First-principles data

Al₂NP (P3m1), under 2.5 GPa pressure; r²SCAN+D3(BJ); theoretical bandgap 0.00 eV
Mg4La (I4/m); HSE; theoretical bandgap 0.00 eV
Sc2TiO (Cmmm); BLYP; theoretical bandgap 0.00 eV
ReBaN₃ (Cmcm); HSE; theoretical bandgap 0.00 eV